First-principles data

| Compound | Space group | System | Functional | Remark | Result |
|---|---|---|---|---|---|
| Ti4MoNi | P4/mmm | - | rVV10 | - | N(E) within ~0.4 eV of EF 1.402 states/eV per atom |
| Sn6Ge5Si | P3m1 | - | DFT-LDA | - | N(E) within ~0.4 eV of EF 0.174 states/eV per atom |
| neptunium dodecaboride (NpB12) | Fm-3m | C replacing B, 2.08% C | rMS-RPBEl | - | N(E) within ~0.4 eV of EF 0.382 states/eV per atom; electron spin polarization in an energy window around EF 47.55 %; net spin magnetisation per cell 11.47 Bohr magnetons; largest on-site spin moment 2.872 Bohr magnetons |
| Ca3NiGa3 | P-1 | Zr replacing Ca (next to 6 Ga and 2 Ni), 1 in 12 | r2SCAN meta-GGA | - | N(E) within ~0.4 eV of EF 0.598 states/eV per atom |
| AlB2-type NbB2 | P6/mmm | Ga substituting for Nb, 4.17% Ga | r2SCAN meta-GGA | - | N(E) within ~0.4 eV of EF 0.327 states/eV per atom |
| mitrofanovite Pt3Te4 | R-3m | Al substituting for Pt (next to 3 Pt and 3 Te), 1 in 12 | MS-PBEl | - | N(E) within ~0.4 eV of EF 0.368 states/eV per atom |
| CaMg8Al4 | C2/m | neutral Ca self-interstitial, 26-atom cell | r2SCAN meta-GGA | - | N(E) within ~0.4 eV of EF 0.408 states/eV per atom |
| CaLa2Zn | P4mm | - | DFT (PBEsol) | - | N(E) within ~0.4 eV of EF 1.134 states/eV per atom |
| Ta4B7P | Cmmm | close pair | DFT (PBEsol) | - | N(E) within ~0.4 eV of EF 0.372 states/eV per atom |
| TaNb2WS8 | Pmm2 | - | r²SCAN+rVV10 | - | N(E) within ~0.4 eV of EF 0.501 states/eV per atom |
| MgLa4N | P-1 | - | BEEF-vdW | - | N(E) within ~0.4 eV of EF 1.139 states/eV per atom |
| Sr2Rh2Ga3 | C2/m | Ir substituting for Rh, 1 in 8 | DFT (PBEsol) | doubtful: the cells may differ in a second way, such as a distortion that only some of them made, so their differences needn't come from the stated change | N(E) within ~0.4 eV of EF 0.436 states/eV per atom |
| hcp copper | P63/mmc | under +1.5% of biaxial strain in the (0001) plane | rSCAN | - | N(E) within ~0.4 eV of EF 0.310 states/eV per atom |
| Ir4Pt4CuNi5 | P-1 | - | HSE06 hybrid DFT | - | N(E) within ~0.4 eV of EF 0.486 states/eV per atom; electron spin polarization in an energy window around EF -7.43 %; largest on-site spin moment 1.342 Bohr magnetons |
| ScAgZn2 | Fm-3m | neutral Sc-on-Ag antisite, 32-atom cell | r²SCAN+SOC | - | N(E) within ~0.4 eV of EF 0.402 states/eV per atom |
| CrCo2Zn2 | I4/mmm | - | TM | - | N(E) within ~0.4 eV of EF 0.735 states/eV per atom |
| La2InSi2 | P4/mbm | neutral Si vacancy defect, 30-atom cell | r²SCAN+SOC | - | N(E) within ~0.4 eV of EF 0.449 states/eV per atom |
| PdTeSe | P21/m | neutral Se self-interstitial, 48-atom cell | optB88-vdW | - | N(E) within ~0.4 eV of EF 0.471 states/eV per atom |
| Ti5V3Cr16 | P-43m | - | DFT (PBEsol) | - | N(E) within ~0.4 eV of EF 0.779 states/eV per atom; ΔH_mix relative to TiCr2 (Fd-3m) and VCr2 (Fd-3m) -12.03 meV atom⁻¹ |
| Ti3AlIr4Co16 | P-43m | - | revTPSS | doubtful | N(E) within ~0.4 eV of EF 1.155 states/eV per atom; electron spin polarization in an energy window around EF -57.49 %; largest on-site spin moment 1.593 Bohr magnetons |
| Ta5WAu2 | P-4m2 | - | DFT (PBEsol) | - | N(E) within ~0.4 eV of EF 1.095 states/eV per atom; ΔH_mix relative to W3Au (Pm-3n) and Ta3Au (Pm-3n) -0.217 meV atom⁻¹ |
| RhPtSi | F-43m | Au replacing Pt, 1 in 8 | HISS | - | N(E) within ~0.4 eV of EF 0.238 states/eV per atom |
| niobium disulfide (NbS2) | - | free-standing 2D crystal | DFT (PBEsol) | - | N(E) within ~0.4 eV of EF 0.499 states/eV per atom |
| As10Te3 | R-3m | neutral As self-interstitial, 52-atom cell | MS-B86bl | - | N(E) within ~0.4 eV of EF 0.269 states/eV per atom |